DFT results

| crystal | symmetry | method | surface energy σ [J/m2] |
|---|---|---|---|
| Ga₂SiSe(210) surface | #33 | r2SCAN | 0.66 |